DFT results

Q: What does r2SCAN give for trigonal ScNb3In2C2 in #156?
A: The mean net atomic charge of Sc from Bader analysis is 1.55 e, the mean net atomic charge of Nb from Bader analysis is 1.23 e, the mean net atomic charge of In from Bader analysis is -0.66 e and the mean net atomic charge of C from Bader analysis is -1.96 e.

Task: estimate the r2SCAN result for orthorhombic MnSn3 in #64.
Answer: mean net atomic charge of Mn from Bader analysis 0.37 e and mean net atomic charge of Sn from Bader analysis -0.12 e